Calculated properties

With r2SCAN-D4//ωB97X-D3(BJ), we obtain for the removal of SiCl$_{3}$ from gaseous Co(SiCl$_{3}$)(CO)$_{4}$ to leave Co(CO)$_{4}$ (remark: not checked against measurements; the double hybrid and the other functionals disagree) a dissociation energy at 0 K of 2.59 eV.